ZrSnS₄ (No. 74); HSE03; calculated band gap 0.99 eV
Sr₃RhN₃ (No. 176), neutral N-site vacancy (VN), supercell size: 28 atoms; r²SCAN; density of states within about 0.4 eV of the Fermi level 0.572 states/eV per atom
Pb₂Sn₆Se₅S₃ (No. 8); r2SCAN+rVV10; hole mass (harmonic mean over directions) 0.189 m_e; energy of mixing from PbSn3S4 and PbSn3Se4 in the Pm structure 6.980 meV/atom
Zr₄Al (110) surface (No. 87), d_slab = 14.9 Å; vdW-DF3-opt1 (remark: doubtful: it includes the strain energy of another functional's geometry); surface energy 2.15 J/m2
Cu3Au-type Pt₃Sn, substitutional Si on the Sn site (SiSn), x_Si = 25%; PBEsol; density of states within about 0.4 eV of the Fermi level 0.302 states/eV per atom
MgHfPtPd (No. 216), neutral Pt-on-Mg antisite (PtMg), supercell size: 32 atoms; r²SCAN; mean outward shift of the defect site's first shell of neighbours 0.094 Å; largest shift of a host atom 0.116 Å
Hg2Zn4S3Se3 (P3m1), Bi substituting for Hg (site 2 of 2), 1 in 8; r²SCAN; substitution energy 1.36 eV
WAs₂ (No. 12), substitutional Sc on the W site (ScW), 1 of 12 replaced; HSE06; density of states within about 0.4 eV of the Fermi level 0.261 states/eV per atom